Computed values

ordered Ga0.4Al0.6N (space group C2/m) by r²SCAN+D3(BJ)-ATM → average volume per atom 8.6 Å³ per atom